First-principles data

We ran HSE06 on F on As's site in zinc-blende GaAs (F-43m) (neutral, F relaxed off the site, like an interstitial beside a vacancy) and found that its F–Ga distance for the 2 nearest Ga atoms among the neighbors of F and of its initial site is 2.03 Å, its F–Ga stretching force constant for the 2 nearest Ga atoms among the neighbors of F and of its initial site is 1.9 eV/Å², its d(F–Ga) for the 3rd–4th closest Ga atoms among the neighbours of F and of its original site is 3.03 Å and its k_stretch(F–Ga) for the 3rd–4th closest Ga to F among those adjacent to it or to its initial site is 0.0 eV/Å².
When fluorine at an interstitial site in gallium nitride (GaN) (net charge -1 e) is calculated with r2SCAN, the 4th to 6th shortest F–Ga interatomic distance is 2.56 Å and the radial spring constant between fluorine and the 4th to 6th closest gallium atoms is -0.3 eV/Å².